{"formula": "reaction Ir(acac)3* → Ir(acac)2* + acac* on Al/Ir-terminated IrAl(110)", "case": "acac: acetylacetonate", "xc": "r2SCAN+rVV10//rev-vdW-DF2", "remark": "the same calculation in rev-vdW-DF2 missed its lab check; DFT didn't follow the whole path", "activation energy from the adsorbed reactant [eV]": 0.87, "Ea,app (from the gas-phase reactant) [eV]": -0.69}
{"formula": "the gas-phase dissociation Hf(OMe)⁺ → Hf⁺ + OCH3", "xc": "ωB97M-V//ωB97X-D3(BJ)", "remark": "not checked against measurements; spin-contaminated; an atom's spin-orbit lowering may be too small", "dissociation energy at 0 K [eV]": 5.50}
{"formula": "wurtzite-type Al₀.₆₇Sc₀.₃₃N containing 4.17 at.% substitutional arsenic on an anion basis", "case": "unstressed, disorder represented by a single Al₃₂Sc₁₆N₄₆As₂ quasirandom cell", "xc": "DFT (r2SCAN)", "remark": "the same calculation in r2SCAN+rVV10 missed its lab check", "ε∞,⊥": 5.19, "out-of-plane optical dielectric constant (parallel to c)": 5.59}
{"formula": "Cu atom inserted into amorphous Ti₃₈B₂₅N₃₇", "case": "relaxation started from the biggest holes in the network, averaged over sites", "xc": "PBEsol on r2SCAN geometries", "remark": "the same calculation in r2SCAN missed its lab check; a learned potential made the glass; the glass settled further at some sites; single hops understate the barrier to diffusion", "smallest single-jump activation barrier [eV]": 0.99, "solution energy at the saddle point of the lowest-barrier hop, relative to bulk Cu [eV]": 1.68}
{"formula": "interstitial H in amorphous In-Zn oxide (In:Zn = 1:3)", "case": "153-atom sample no. 2, Fermi level at the conduction band minimum, against ½H2", "xc": "DFT (r2SCAN)", "remark": "a learned potential made the glass; not checked against measurements; the trap may ionise in a larger cell; includes a lasting rearrangement of the glass", "formation energy E_f at the most favorable site for OH with two neighboring trapped electrons at charge -1 [eV]": 0.76}
{"formula": "gas-phase reaction Zn(hfac)2 + H2O → Zn(OH)(hfac) + Hhfac", "case": "hfac: hexafluoroacetylacetonato", "xc": "r2SCAN-D4//PBE0-D3(BJ)", "remark": "not checked against measurements", "reaction enthalpy at 298 K [kJ mol⁻¹]": 110.5}
{"formula": "interstitial O₂ molecule in 2:3:1 amorphous In-Ga-Zn oxide (ratio In:Ga:Zn)", "case": "mean over near-void sites", "xc": "HSE06 (relaxed in HSE06)", "remark": "a learned potential made the glass; not checked against measurements, and a related check on crystals missed", "(0/−2) defect level below the bottom of the conduction band [eV]": 0.71, "(0/−1) defect level below the bottom of the conduction band [eV]": 0.65, "(−1/−2) defect level below the bottom of the conduction band [eV]": 0.75}
{"formula": "Si(110) with H termination away from the reaction site", "case": "reaction GeH4(g) → GeH3* + H* (dissociative adsorption; GeH3 goes to the Si atom and H to the Ge atom) at two bonded surface atoms (bare Si and bare Ge), periodic surface cell, 1.25 nm²", "xc": "transition-state theory on HSE06-D3(BJ)//r2SCAN+rVV10 with a ωB97M-V cluster correction", "remark": "r2SCAN+rVV10 missed its lab check on barriers; a lower path may exist; one fragment hasn't reached its own site", "base-10 logarithm of the per-site rate (s⁻¹, per free site) of barrier crossing from the gas at 1 Torr and 400 °C": 0.7, "base-10 logarithm of the per-site rate (s⁻¹, per free site) of barrier crossing from the gas at 1 Torr and 600 °C": 1.3, "base-10 logarithm of the per-site rate (s⁻¹, per free site) of barrier crossing from the gas at 1 Torr and 800 °C": 1.8, "base-10 logarithm of the per-site rate (s⁻¹, per free site) of barrier crossing from the gas at 1 Torr and 1000 °C": 2.1, "log₁₀ of the first-order rate constant for reaction from the adsorbed state, in s⁻¹, at 400 °C": 7.5, "log₁₀ of the first-order rate constant for reaction from the adsorbed state, in s⁻¹, at 600 °C": 8.6}
{"formula": "gas-phase oxidative addition Ru(cymene) + NH3 → RuH(cymene)(NH2)", "case": "cymene: p-cymene", "xc": "transition-state theory with Eckart tunneling on ωB97M-V//ωB97X-D3(BJ) (ωB97X-V for some structures)", "remark": "this method missed its lab check on rates; needs a change of spin, so may be far slower; may be far slower at low pressure", "log10 of the per-collision reaction probability at 100 °C for the triplet pathway in the high-pressure limit": -6.3, "log10 of the per-collision reaction probability at 200 °C for the triplet pathway in the high-pressure limit": -5.9, "log10 of the per-collision reaction probability at 300 °C for the triplet pathway in the high-pressure limit": -5.7, "log10 of the per-collision reaction probability at 400 °C for the triplet pathway in the high-pressure limit": -5.4}
{"formula": "reaction Si(SiH₃)₂(OH)-SiH₃ + H2O (Si-Si cleavage, aqueous, Si cluster model)", "case": "associative route in pure H₂O, 6 explicit waters in addition to the reactants", "xc": "ωB97M-V/SMD//B3LYP-D4", "remark": "this method missed its lab check", "free energy of the pre-reaction complex with respect to the isolated reactants at 25 °C [kJ mol⁻¹]": 13.8, "Gibbs activation energy ΔG‡ of TS1 measured from the separate reactants (2 H transfers with formation of the Si-O bond, 25 °C) [kJ mol⁻¹]": 92.7, "relative free energy ΔG of the adduct IM1 at 25 °C (separated reactants taken as zero) [kJ mol⁻¹]": 90.5, "ΔG(TS2) vs. separated reactants (Si-Si breaks, H transfer, 25 °C) [kJ mol⁻¹]": 95.4, "ΔG(IM2) relative to isolated reactants (bond cleaved, new group on central atom, T = 25 °C) [kJ mol⁻¹]": 84.4, "Gibbs free energy of the product complex relative to the separated reactants at 25 °C [kJ mol⁻¹]": -75.2}
{"formula": "surface step Si₂H₆* + Br* ⟶ SiH₃SiH₂* + HBr* on NbSi₂(101̄2) terminated by Si", "xc": "harmonic transition-state theory on optB88-vdW//rev-vdW-DF2", "remark": "the same calculation in rev-vdW-DF2 missed its lab check on barriers", "log10 of the forward rate constant in s⁻¹ at 200 °C, per site at unit coverages": -1.7, "log10 of the forward rate constant in s⁻¹ at 300 °C, per site at unit coverages": 1.0, "log10 of the forward rate constant in s⁻¹ at 400 °C, per site at unit coverages": 3.0, "log10 of the reverse rate coefficient in s⁻¹ per surface site at 300 °C, for unit coverages of the reacting species": 9.0}
{"formula": "aqueous-phase attack of the HF₂⁻ ion that cleaves the Si–N bond of Si(NH₂)₃-N(SiH₃)₂ (a cluster representing silicon nitride)", "case": "plus 3 explicit H2O, etchant conc. 1 M, proceeding associatively", "xc": "ωB97M-V/SMD//B3LYP-D4", "remark": "this method missed its lab check; probably overstates the barrier, as another protonated group would leave first; ωB97M-V's Si-N barriers are far below those from measured etch rates", "Gibbs energy of activation at 25 °C taken as the largest increase from the reactants or any preceding minimum [kJ mol⁻¹]": 86.5, "log10 of the per-bond transition state theory rate in s⁻¹ at 25 °C in 1 M etchant": -2.4, "log10 k_Eyring (second order, per bond, k in L mol⁻¹ s⁻¹, dilute limit, 25 °C)": -0.8}
{"formula": "polar orthorhombic (Pca21) HfO2 with Gd on 12.5% of the cation sites and compensating vacancies on 3.12% of the O sites", "case": "stress-free, one quasi-random Hf28Gd4O62 cell, single domain, axis 1 the long one and 3 along the polarization as counted from fluorite", "xc": "DFT (r2SCAN)", "remark": "not checked against measurements", "piezoelectric coefficient e33 [C/m2]": -0.78, "piezoelectric coefficient e31 [C/m2]": -0.72, "piezoelectric coefficient e32 [C/m2]": -1.10, "piezoelectric coefficient e15 [C/m2]": 0.06, "piezoelectric coefficient e24 [C/m2]": 0.62}
{"formula": "reaction Ti(CH3CH(CH2)CH3)CpCl2* → Ti(CH3C(CH2)CH3)CpCl2* + H* on Al-terminated Al3Ti(110)", "xc": "r2SCAN+rVV10//rev-vdW-DF2", "remark": "this method puts whole depositions too far uphill", "ΔE of reaction with adsorbates at infinite separation [eV]": 0.49}
{"formula": "corundum (Al₂O₃)", "case": "Irᵢ center, net magnetization 0 μB (q = -1), 1 μB (q = -2)", "xc": "DFT (r2SCAN)", "remark": "the same atoms are lower as another defect; one vibration describes it poorly; from an extrapolated curve; such values missed their lab check", "HR factor, q = -2, starting at the q = -1 geometry": 71}
{"formula": "AlCu₃", "sg": "Pmmn", "case": "hop of a host Cu atom into an adjacent Cu vacancy, 2b-to-4e migration on the copper sublattice over 2.57 Å, displacement (0, -0.25, 0.5) in units of the lattice vectors, b axis longer than a", "xc": "PBEsol + a wind-force scattering model", "remark": "the same calculation in r2SCAN missed its lab check", "electromigration wind-force coefficient K, Z*_wind × ρ, with j parallel to the jump vector (negative = force in the direction of electron flow) [uOhm cm]": -126}
{"formula": "non-crystalline In–Ga–Zn oxide with [In]:[Ga]:[Zn] = 1:2:1", "case": "Ga atom (neighbours O at 1.88, 1.93, 1.96 and 2.02 Å; H at 1.60 Å; nearest metal Ga at 2.80 Å; 1.6 Å from the defect) at an O vacancy holding one H (charge -1; as H on metal; the missing O was bonded to 1 In and 2 Ga; nearest metals In at 1.6 Å, Ga at 1.7 Å, Ga at 2.0 Å, Zn at 3.4 Å and In at 3.8 Å)", "xc": "DFT (r2SCAN)", "remark": "not checked against measurements; a learned potential made the glass; metals trap two of the electrons, and in HSE06 such forms are almost never as stable as charge +1; without the cell's charged background, about 0.2 eV higher per unit of positive charge; with the core hole its sign may differ", "initial-state ΔBE(Ga 1s) vs. the Ga mean in the defect-free film [eV]": -0.10, "initial-state Ga 1s core-level shift (CLS) from the same atom's binding energy in the pristine structure [eV]": -0.04}
{"formula": "gas-phase AlCl⁺ production via e⁻ + AlCl(PH₃) → AlCl⁺ + PH₃ + 2e⁻", "xc": "B2GP-PLYP-D3(BJ)//ωB97X-D3(BJ)", "remark": "not checked against measurements", "thermodynamic energy threshold E_thr at 0 K [eV]": 9.26}
{"formula": "gaseous PPh3", "xc": "PBE0-D3(BJ)", "interatomic distance between the central phosphorus atom and the carbon atom of the ligand [Å]": 1.829, "IAO partial charge of the central P atom [e]": 0.55, "q_Bader(P), central atom [e]": 1.63}
{"formula": "ZrO2", "sg": "Pca21", "case": "F on O's site, on the 4a site with 3 Zr + 1 O neighbours at a mean 2.23 Å", "xc": "r2SCAN with HSE06 band edges + a polaron self-interaction correction", "remark": "the host's gap may be too narrow; this method missed its lab check", "(+1/0) defect level above the top of the valence band [eV]": 4.92, "donor ionization energy (+1/0) [eV]": 0.58}
{"formula": "Ni₂Si(111) slab", "sg": "Pnma", "case": "outer planes as cut: Si/Si/Ni/Ni at depths of 0.0/0.2/0.8/0.9 Å, axes: 5.0 × 3.7 × 7.0 Å", "xc": "r2SCAN+rVV10//rev-vdW-DF2", "remark": "not checked against measurements", "surface energy γ (at mid-range chemical potentials) [J/m2]": 2.60}
{"formula": "underdense amorphous InGaZnO₄ of density 5.53 g/cm³", "case": "O atom (bonded to 1 Ga and 2 Zn; 3.20 Å from the defect) at an O vacancy holding two H (charge +2; as one H on metal and a hydroxyl; the missing O was bonded to 1 Ga and 2 Zn; nearest metals Ga at 2.1 Å, Zn at 2.2 Å, Zn at 2.5 Å, Zn at 3.3 Å and Ga at 3.9 Å)", "xc": "DFT (r2SCAN)", "remark": "such values missed their lab check; a learned potential made the glass", "¹⁷O C_Q [MHz]": 5.28, "ηQ": 0.40}
{"formula": "Al₃Ru₂", "sg": "I4/mmm", "case": "Alᵢ center", "xc": "RPBE", "remark": "the same calculation in r2SCAN missed its lab check on diffusion in compounds; uses lower magnetic states in which it wasn't relaxed", "basal-plane migration energy [eV]": 0.01, "activation enthalpy of diffusion perpendicular to c, ΔHf + ΔHm, at stoichiometry and 300 °C [eV]": 4.83}
{"formula": "reaction Ru(C6H6)(chd)* → Ru(cyclo[CCHCHCHCHCH])(chd)* + H* on Ru(0001) precovered with 7.5 O per nm²", "case": "1.59 nm² cell, chd: 1,3-cyclohexadiene", "xc": "harmonic transition-state theory on rev-vdW-DF2", "remark": "this method missed its lab check on clean surfaces' barriers; the barrier may be too high, as the path starts above the reactants' lowest state; any barrier to entering the layer is left out; may be too fast, as any rise to the separated fragments isn't counted", "log10 γ (reaction probability per gas-phase collision with the surface, no blocking by the layer, 300 °C)": -0.1}
{"formula": "amorphous ternary oxide containing gallium and zinc in a mole ratio of 1 to 1", "case": "H atom (of a hydroxyl; nearest O at 1.028 and 1.52 Å; its O has Ga at 1.85 Å (which has 4 O), Ga at 1.88 Å (4 O)) at interstitial H (charge +1; as a hydroxyl; nearest metals Ga at 2.4 Å, Ga at 2.5 Å, Ga at 2.5 Å, Zn at 2.6 Å and Zn at 2.7 Å)", "xc": "DFT (r2SCAN)", "remark": "such values missed their lab check, which had only other elements; a learned potential made the glass", "NQCC C_Q for ²H [MHz]": 0.137, "ηQ": 0.17}
{"formula": "polar orthorhombic (space group No. 29) ZrO₂ co-substituted with Al (6.25% of cation sites) and Ce (3.12% of cation sites) plus compensating O-site vacancies (1.56% of O sites)", "case": "stress-free, one Zr₂₉Al₂CeO₆₃ SQS, homogeneous ferroelectric reversal, oxygen shifting across the cation planes via the Pbcm phase", "xc": "DFT (LDA)", "remark": "the same calculation in r2SCAN+rVV10 missed its lab check; real films switch at far lower fields", "intrinsic coercive field from the maximum slope of the switching path, forward [MV/cm]": 13.8, "homogeneous-switching coercive field from the path's steepest slope, backward [MV/cm]": 13.4}
{"formula": "gas-phase dissociative ionization e⁻ + CHCl=CHCl → CHClCH + Cl⁺ + 2 e⁻", "case": "parent molecule: (Z)-1,2-dichloroethylene", "xc": "ωB97M-V//ωB97X-D3(BJ)", "thermodynamic energy threshold E_thr at 0 K [eV]": 17.05}
{"formula": "wurtzite GaN doped with 8.33% Lu on the cation sites", "case": "(0001) film, +2% epitaxial strain, one Ga₄₄Lu₄N₄₈ SQS supercell", "xc": "r2SCAN+rVV10", "remark": "the same calculation in HSE06 missed its lab check", "theoretical E_gap (counting any defect levels) [eV]": 2.10}
{"formula": "TiB2", "sg": "P6/mmm", "case": "O migration by the interstitial mechanism", "xc": "PBEsol on rescaled r2SCAN geometries", "remark": "not checked against measurements", "activation energy for migration in the (001) plane neglecting zero-point energy [eV]": 0.76, "Em in the (001) plane (incl. r2SCAN ZPE) [eV]": 0.73}
{"formula": "gas-phase dissociative ionization e⁻ + TiCl3(OiPr) → TiCl2(OiPr) + Cl⁺ + 2 e⁻", "xc": "r2SCAN-D4//ωB97X-D3(BJ)", "remark": "not checked against measurements", "thermodynamic energy threshold E_thr at 0 K [eV]": 17.34}
{"formula": "non-crystalline In–Ga–Zn oxide with [In]:[Ga]:[Zn] = 3:2:1", "case": "Zn atom (bonded to 4 O; to 5 O without the defect; 3.18 Å from the defect) at an O vacancy holding two H (charge +2; as one H on metal and a hydroxyl; the missing O was bonded to 2 In and 1 Zn; nearest metals In at 1.9 Å, Zn at 2.3 Å, In at 2.6 Å, Ga at 2.9 Å and Ga at 3.3 Å)", "xc": "LAK on r2SCAN geometries", "remark": "such values missed their lab check; a learned potential made the glass", "⁶⁷Zn C_Q [MHz]": 12.5}
{"formula": "Na atom inserted into amorphous Ti₄₂C₁₇N₄₁", "case": "relaxation started from the biggest holes in the network, averaged over sites", "xc": "PBEsol on r2SCAN geometries", "remark": "not checked against measurements; a learned potential made the glass", "E_sol (ref. bulk Na) [eV]": -0.25}